Formula, Space group, Case, Functional, Remark, Vacuum work function [eV]
Co3Cr, No. 221, "(111)-oriented surface, 4.0 Å film", GGA-PBEsol, doubtful, 5.16
HfSc2Mg, No. 166, "(10-10)-oriented surface, 5.5 Å film", rVV10, -, 3.67
Al4FeSc2Ge2, No. 139, "(100)-oriented surface, 4.0 Å film", r²SCAN, -, 4.12
Co2Fe5Mn, No. 35, "(010)-oriented surface, 5.9 Å film", GGA-PBEsol, "doubtful: the cells may be in different spin or electronic states, so their differences needn't come from the stated change", 5.04
WMo4S4Se6, -, "Sb substituting for Se (site 1 of 6) in a sheet, 1 in 12", HSE, "doubtful: the run may have ended in a false, metastable or unconverged electronic or spin state", 5.75
HfBe2, No. 191, "(11-20)-oriented surface, 11.3 Å film", optB86b-vdW, -, 4.42
BiCa, No. 194, "(10-10)-oriented surface, 12.6 Å film", r²SCAN, doubtful, 2.88
BiNiIn, No. 216, "(110)-oriented surface, 9.0 Å film", DFT-LDA, -, 4.29
Y3GeTe2, Immm, "(100) surface, 6.3 Å film", r²SCAN+SOC, -, 3.33
GaAuMg6, No. 139, "(100)-oriented surface, 4.9 Å film", GGA-PBEsol, -, 3.91
PdTa, No. 123, "(110)-oriented surface, 11.8 Å film", r²SCAN+SOC, -, 4.29
Al3FeMn2, No. 123, "(101)-oriented surface, 8.1 Å film", r²SCAN, doubtful, 4.06
W6Ta, No. 139, "(100)-oriented surface, 6.3 Å film", r²SCAN, -, 4.11
Ir5Ru4V4, No. 87, "(100)-oriented surface, 9.7 Å film", r²SCAN, -, 4.58
Ca3Sr2Ba4, No. 12, "(010)-oriented surface, 7.0 Å film", GGA-PBEsol, -, 2.54
Ni3PtFe3Mn, No. 99, "(110)-oriented surface, 7.3 Å film", HSE, -, 4.41
AuZr, No. 123, "(110)-oriented surface, 10.7 Å film", SCAN+rVV10, -, 3.90
Fe2HfGe, No. 225, "(110)-oriented surface, 12.5 Å film", r²SCAN, "doubtful: the run may have ended in a false, metastable or unconverged electronic or spin state", 3.99
Fe5Si, P4/mmm, "(101) surface, 10.6 Å film", HSEsol, -, 3.77
In2AuNi, -, "(11-20)-oriented slab, about 8 Å thick, with Ag for the outermost In", MGGAC, -, 4.45
IrSn2, -, "(311) film, about 8 Å thick", HSE, -, 4.62
PdMoHf4, No. 123, "(110)-oriented surface, 9.4 Å film", optB88-vdW, -, 4.44
Ga5Sr, No. 191, "(11-20)-oriented surface, 4.6 Å film", vdW-DF2, -, 4.01
BiNiSe, -, "(001)-oriented slab, about 9 Å thick", BEEF-vdW, -, 4.44